Calculations on AuCu₃Sn₄(010) (space group C2/m) (6.4 Å film) with GGA-PBE yield a mean density of states in a window of roughly ±0.2 eV centred on E_F of 0.529 states/eV per atom.